We ran r2SCAN+rVV10 on SiMe3Cl adsorbed on bare α-Al2O3(0001) (adsorbed as the whole molecule, 0.73 per square nanometre) (remark: at best metastable, as a reacted form is lower in r2SCAN+rVV10) and found that its q_ads (Bader, net) is 0.01 e and its change in vacuum level on adsorption is -0.73 eV. We ran rev-vdW-DF2 on HCOOH adsorbed on Rh(111) precovered with 3.0 CH2CHCH2 per nm² (1.01 nm² cell) (remark: this method missed its lab check on clean surfaces; an adsorbed state may be short-lived) and found that its change in adsorbate binding energy from the clean surface (positive = weakened, negative = strengthened) is 0.21 eV. When the Be–O complex (Be_C–O_C) in cubic C (Fd3̄m) (defect charge -2, Cs point symmetry) is calculated with HSE06 at r2SCAN's lattice, the average O–C bond length over 2 bonds to the defect O is 1.417 angstrom and the d(Be–O) at the defect is 1.590 angstrom. We ran r2SCAN+rVV10//rev-vdW-DF2 on NH₃* + Cl* → NH₂* + HCl* on Mo(321) (remark: the same calculation in rev-vdW-DF2 missed its lab check; the barrier may be too low, as DFT didn't follow the whole path) and found that its ΔE‡ from the separately adsorbed reactants is 2.37 eV. When *HCOO → *CO₂ + *H over Ru(101̄5) is calculated with optB88-vdW//rev-vdW-DF2 (remark: not checked against measurements), the surface reaction energy ΔE, each adsorbate in its own cell is 0.21 eV. When Cl trapped at a vacancy of Al in Al3Sc (Pm-3m) is calculated with RPBE on rescaled r2SCAN geometries (remark: not checked against measurements), the base-10 logarithm of the number of vacancies per host atom needed to bind half of the chlorine atoms at 100 °C is -44.1, the base-10 logarithm of the number of vacancies per host atom needed to bind half of the chlorine atoms at 400 °C is -24.8 and the base-10 logarithm of the number of vacancies per host atom needed to bind half of the chlorine atoms at 800 °C is -15.8. We ran LAK on r2SCAN geometries on an In atom (with a share of the trapped electrons; neighbours O at 2.10, 2.11, 2.48 and 2.49 Å; H at 1.95 Å; nearest metal In at 2.77 Å; 1.43 Å from the defect) at an O vacancy holding one H (charge -1; as H on metal; the missing O was bonded to 2 In and 1 Ga; nearest metals In at 1.4 Å, In at 2.1 Å, Ga at 2.7 Å, Ga at 3.2 Å and Zn at 3.2 Å) in InGaZnO₄ in a low-density amorphous state at 5.53 g/cm³ (remark: such values missed their lab check, which had only other elements; a learned potential made the glass; it may ionize in a larger cell; metals trap two of the electrons, and in HSE06 such forms are almost never as stable as charge +1) and found that its quadrupole coupling constant C_Q of ¹¹⁵In is -295 MHz and its quadrupolar asymmetry is 0.53. When F solute at the Σ5(310)[001] STGB in fcc Cu (Γ = 1/0.81 atoms/nm²) is calculated with r2SCAN meta-GGA (remark: this method missed its lab check), the ΔE_seg for the most stable segregation site, bulk Cu substitutional reference (negative = attractive) is -1.10 eV.